Simulation summary

* t-ZrO$_2$ (001) slab in vacuum (P42/nmc, 6 cation layers), hkl in the 3.6 × 3.6 × 5.2 Å cell setting, O → 2 Cl substitution at a coverage of 1 per 26 Å² on each surface: r²SCAN on r²SCAN+rVV10 geometries (remark: not checked against measurements) E$_{rel}$ of the parent crystal (reference: bulk monoclinic P21/c) 79.8 meV per cation
* t-HfO$_2$ (112) slab in vacuum (P42/nmc, 6 cation layers), 3.6 x 3.6 x 5.2 Å reference cell for hkl, uncovered surfaces, symmetry kept fixed: LDA on r²SCAN+rVV10 geometries (remark: not checked against measurements) E$_{rel}$ of the parent crystal (reference: bulk monoclinic P21/c) 114.6 meV per cation
* t-Hf$_{0.5}$Zr$_{0.5}$O$_2$ (001) slab in vacuum (P42/nmc, 4 cation layers), 3.6 x 3.6 x 5.2 Å reference cell for hkl, interleaved Hf and Zr planes, uncovered surfaces: HSE06 on r²SCAN+rVV10 geometries (remark: not checked against measurements) E$_{rel}$ of the parent crystal (reference: bulk monoclinic P21/c) 124.3 meV per cation